Computed values

* PtxNi1−xGe (x = 0.75) (Pnma), random substitutional alloy: DFT (r2SCAN) enthalpy of formation -0.4 eV per atom
* monoclinic HfO2 (P21/c), Lu on Hf's site next to Nb on Hf's site: DFT (r2SCAN) complex binding energy for (Lu_Hf-Nb_Hf)[0] from Lu_Hf[−] + Nb_Hf[+] (> 0 is attractive) 0.32 eV, complex binding energy for (Lu_Hf-Nb_Hf)[−] from Lu_Hf[−] + Nb_Hf[0] (> 0 is attractive) 0.07 eV, complex binding energy for (Lu_Hf-Nb_Hf)[2−] from Lu_Hf[−] + Nb_Hf[−] (> 0 is attractive) -0.17 eV
* CsLuCdTe3 (Cmcm), (021)-oriented surface, terminated by a half-occupied layer of Lu, with Te beneath, from the bulk band edges: hybrid DFT (HSE06) ionisation energy 4.3 eV
* WSe2 (C2/m): r2SCAN+rVV10 minimum interatomic separation between neighbouring layers 3.77 angstrom